r2SCAN+rVV10 gives Ge₃Se₇ (Cc, no. 9) a ΔHf of -0.26 eV atom⁻¹. DFT-r2SCAN predicts that Cu₅NbO₄ (P4/n, no. 85) has a ΔHf of -0.94 eV atom⁻¹. r2SCAN+rVV10 gives Pd₃SnO₅ (C2/c, no. 15) a ΔHf of -0.85 eV atom⁻¹. r2SCAN+rVV10 gives Cu₄AlP₂ (Amm2, no. 38) a ΔHf of -0.24 eV atom⁻¹.